r2SCAN+D3(BJ) run on BiSb2GaTe6 (P1), neutral Sb vacancy (site 1 of 2), 30-atom cell, from the pure elements finished: E_f = 1.22 eV
DFT (r2SCAN) run on HfTi5N6 (P4/mmm, tetragonal), neutral Hf-on-Ti antisite defect (site 2 of 3), relative to the pure elements, supercell of 48 atoms (remark: doubtful) finished: E_f = 0.28 eV
DFT-PBEsol run on Li2MnTeO6 (C2, monoclinic), neutral vacancy on the O sublattice (site 3 of 3), relative to the pure elements, supercell of 30 atoms finished: E_f = 2.23 eV
DFT-PBEsol run on IrZnGa (P-62m), neutral Zn vacancy, 27-atom cell, from the pure elements finished: E_f = 1.58 eV